Pt<sub>2</sub>GeBi (Pbcm), (010) surface plane, 3.6 Å film; HSE; calculated electronic band gap 0.00 eV
Pd<sub>5</sub>Sn (Cmme); GGA-PBEsol; calculated electronic band gap 0.00 eV
Zr<sub>3</sub>Au<sub>2</sub>Zn<sub>4</sub> (C2/m); optB88-vdW; calculated electronic band gap 0.00 eV
HfTiCu (I4mm), (110) surface, 10.7 Å film; HSE; calculated electronic band gap 0.00 eV
KNa<sub>2</sub>NiO<sub>2</sub> (I4/mmm); HISS (remark: doubtful); calculated electronic band gap 3.56 eV
Sr<sub>5</sub>Ta<sub>4</sub>O<sub>15</sub> (P-3m1); LAK; calculated electronic band gap 3.78 eV; vs measured: band gap = 4.75 eV (hexagonal, powder)
CoPt3Ni3 (Imm2), (010) surface, 9.0 Å film; r²SCAN; calculated electronic band gap 0.00 eV
Nb<sub>2</sub>Au<sub>3</sub> (I4/mmm); HSE; calculated electronic band gap 0.00 eV
KAu<sub>3</sub>Sn<sub>3</sub> (Pmmn), (100) surface plane, 11.6 Å film; HSE12s; calculated electronic band gap 0.00 eV
Zr3Ti2O5 (C2/m); PBEsol+DMFT; calculated electronic band gap 0.00 eV
FeCuTi4Si4 (Cm); r²SCAN; calculated electronic band gap 0.00 eV
Ag4Cu3 (I4mm), (100) surface, 5.6 Å film; HSE; calculated electronic band gap 0.00 eV
NiAu<sub>4</sub>Ag (P4/mmm); GGA-PBEsol; calculated electronic band gap 0.00 eV
Fr<sub>4</sub>RbBr<sub>5</sub> (Immm), (100) surface plane, 5.1 Å film; HSEsol; calculated electronic band gap 4.86 eV
TlAsTe2 (R3m), (11-20) surface, 4.2 Å film; HSE; calculated electronic band gap 1.70 eV; vs measured: bulk TlAsTe2 (amorphous): optical gap = 0.62 eV (300 K)
YGaCl<sub>4</sub> (C2/m); HSE; calculated electronic band gap 3.64 eV
SrAl (P6<sub>3</sub>/mmc), (10-10) surface plane, 11.6 Å film; r²SCAN; calculated electronic band gap 0.00 eV
NbAu2 (P6/mmm), (10-10) surface, 4.0 Å film; HSE; calculated electronic band gap 0.00 eV
Ba2SrLa4O9 (R3); HSE; calculated electronic band gap 4.54 eV
CsTlTe (P3m1), (11-20) surface plane, 12.4 Å film; HSE; calculated electronic band gap 1.62 eV
TaNb<sub>4</sub>Ru<sub>5</sub> (P4/m), (110) surface plane, 10.1 Å film; HSE; calculated electronic band gap 0.00 eV
Li<sub>2</sub>PtF<sub>6</sub> (lithium hexafluoroplatinate(IV)) (P4<sub>2</sub>/mnm), (100) surface plane, 9.3 Å film; HISS; calculated electronic band gap 2.09 eV
FrAgS (Cmcm), (100) surface plane, 10.7 Å film; GGA-PBEsol; calculated electronic band gap 1.62 eV
monoclinic Te2BiAsCl2 (Cm); rVV10; calculated electronic band gap 0.76 eV
monoclinic ReW<sub>2</sub>S<sub>5</sub>Se (Cm), ultrathin sheet, 2 layers thick; DFT-LDA; calculated electronic band gap 0.00 eV
Co<sub>2</sub>PtPd (P4/nmm), (100) surface plane, 4.0 Å film; GAM; calculated electronic band gap 0.00 eV
CaTl<sub>3</sub> (Pm-3m), (111) surface plane, 22.0 Å film; HISS; calculated electronic band gap 0.00 eV; vs measured: bulk CaTl3 (Pm-3m): band gap = 0 eV (a metal, no gap)
ScAlCl<sub>6</sub> (R3); GW (G₀W₀@PBE); calculated electronic band gap 6.70 eV
TaSe<sub>2</sub> (tantalum diselenide) (P-6m2), two-dimensional crystal, 2 layers; HSE06+D3(BJ); calculated electronic band gap 0.00 eV; vs measured: bulk TaSe2 (2H, P63/mmc): band gap = 0 eV (a metal, no gap)
SrGe<sub>2</sub>IBr<sub>5</sub> (Cm); HLE16; calculated electronic band gap 3.12 eV
NpAu<sub>2</sub>Si<sub>2</sub> (I4/mmm), (100) surface plane, 4.2 Å film; HSE; calculated electronic band gap 0.00 eV
Na<sub>5</sub>BrI<sub>4</sub> (I4/mmm), (110) surface plane, 12.7 Å film; HISS+SOC; calculated electronic band gap 4.83 eV